First-principles data

crystal & symmetry & method & remark & me* [m0] \\
\hline
Hf3S5Se & Cm & rev-vdW-DF2 & doubtful & 0.54 \\
rhombohedral WLiNa2O3Br3 & R3 & PBEsol & - & 1.28 \\